Computed values

| formula | system | theory | remark | electronic reaction energy [eV] | reaction free energy with each gas at 1 bar (200 °C) [eV] | reaction free energy with each gas at 1 bar (300 °C) [eV] | reaction free energy with each gas at 1 bar (400 °C) [eV] |
|---|---|---|---|---|---|---|---|
| reaction Ru(CH2CHCH2)2(cod)(g) + 3 H2(g) → Ru(s) + 7 C2H4(g) | cod: 1,5-cyclooctadiene | r²SCAN+rVV10//rev-vdW-DF2 | this method missed its lab check, putting depositions too far uphill | 2.07 | -1.13 | -1.82 | -2.48 |
| the reaction MoO2Br2(g) + 3 CH3CH(CH3)OH(g) → Mo(s) + 3 CH3C(CH3)O(g) + 2 HBr(g) + 2 H2O(g) | - | RPBE//rev-vdW-DF2 | this method missed its lab check, putting depositions too far uphill | 2.64 | 0.00 | -0.47 | -0.93 |
| reaction Rh(hfac)(CO)2(g) + 11/2 H2(g) → Rh(s) + CF3CHO(g) + 3 CO(g) + 2 CH4(g) + 3 HF(g) | hfac: hexafluoroacetylacetonate | r²SCAN+rVV10//rev-vdW-DF2 | this method missed its lab check, putting depositions too far uphill | -1.03 | -2.96 | -3.47 | -3.96 |